diamond cubic Si (space group Fd-3m), Ga on Si's site next to interstitial Co, charge 0, spin 1, about C3v symmetry, nucleus: Si with 4 Si at 2.35 to 2.36 Å, 4.49 Å from the atom with the most spin, mean of 6 alike by r²SCAN on HSE06 geometries (remark: the isotropic part lacks core polarization) => isotropic ²⁹Si hyperfine parameter A_iso -5.65 MHz, ²⁹Si anisotropic hyperfine parameter b (with A∥ = a + 2b) -0.70 MHz
4H-SiC (space group P63mc), Sc on Si's site next to vanadium (V, which isn't a vacancy) on Si's site, 4H polytype, charge +1, spin 1/2, on the quasi-cubic site of Si and the quasi-cubic site of Si, about C1 symmetry, nucleus: Si with 4 C at 1.86 to 1.88 Å, 1.86 Å from the atom with the most spin, mean of 2 alike by PBEsol on HSE06 geometries (remark: the isotropic part lacks core polarization) => isotropic ²⁹Si hyperfine parameter A_iso 14.2 MHz, ²⁹Si anisotropic hyperfine parameter b (with A∥ = a + 2b) -0.66 MHz